First-principles data

* clean Ru(0001), reaction HfCp2Me2 → C12H15Hf* + H* (by C-H scission; HfCp2Me2 = bis(cyclopentadienyl)dimethylhafnium) at a full inhibitor layer of trimethoxy(propyl)silane (bound by Si(nPr)(OMe)3 → SiC6H15O3* + ½ H2; 1.9 per nm²), lateral cell area: 1.57 nm²: r2SCAN+rVV10 (remark: an unconfirmed saddle; the inhibitors move aside, over an unknown barrier) transition-state Bader charge of the reacting Ru atom 0.06 e, transition-state Bader charge of the reacting C atom -0.26 e, transition-state Bader charge of the reacting H atom -0.02 e